DFT results

PBEsol run on La₂MoN₂O₂ (space group P-6m2), at 20 GPa finished: volumetric strain = -9.599 %
PBE run on Al₄As₃Sb (space group R3m), at 4 GPa finished: volumetric strain = -5.600 %
PBEsol run on Hf5SiN8 (space group R-3m), at 10 GPa finished: volumetric strain = -3.985 %
r²SCAN run on LaScO₃ (space group P3m1), at 2 GPa finished: volumetric strain = -1.614 %
PBE run on Na₄BaN₂ (space group I4₁/amd), at 6 GPa finished: volumetric strain = -13.17 %
r²SCAN run on WMoO₆ (space group Imma), at 4.5 GPa finished: volumetric strain = -2.989 %
PBE run on Y₂CoAl₈ (space group P4/mmm), at 5 GPa finished: volumetric strain = -5.072 %
PBEsol run on Si₂C₃ (space group R3m), at 9 GPa finished: volumetric strain = -4.124 %
PBE run on Cu₂MgSiO₄ (space group P-3m1), at 6 GPa finished: volumetric strain = -4.334 %
LDA run on Mn₆IrNiN₂ (space group P4/mmm), at 5 GPa finished: volumetric strain = -1.424 %
PBEsol run on CuSiSb₂ (space group P4/mmm), at 2 GPa finished: volumetric strain = -2.262 %
PBEsol run on PbZrO2Se (space group P4/mmm), at 2.5 GPa finished: volumetric strain = -2.274 %
r²SCAN run on RbAg4In6 (space group P-6m2), at 4 GPa finished: volumetric strain = -6.422 %
PBEsol run on ZrHfO₄ (space group P4/mmm), at 10 GPa finished: volumetric strain = -3.512 %
PBEsol run on RuFe2Pd (space group P4/mmm), at 6 GPa (remark: doubtful) finished: volumetric strain = -2.915 %
PBE run on HfO2 (space group P42/nmc), at 8 GPa finished: volumetric strain = -4.010 %
PBEsol run on α-quartz SiO₂ (space group P3₂21), at 4 GPa finished: volumetric strain = -9.268 %
PBEsol run on BiScAl2O6 (space group I-42m), at 16 GPa finished: volumetric strain = -6.542 %
PBEsol run on YInN₂ (space group R-3m), at 1.5 GPa finished: volumetric strain = -0.845 %
PBEsol run on SnSi₇Ge₈ (space group P-4m2), at 4 GPa finished: volumetric strain = -4.546 %
PBEsol run on Cu₃PSb (space group P-6m2), at 10 GPa finished: volumetric strain = -8.864 %
PBEsol run on Hf4WSi5 (space group R-3m), at 3 GPa finished: volumetric strain = -2.037 %
PBEsol run on MgZnSe2 (space group R3m), at 1.5 GPa finished: volumetric strain = -2.531 %
PBE run on TaNb₂VN₄ (space group R3m), at 4.5 GPa finished: volumetric strain = -1.457 %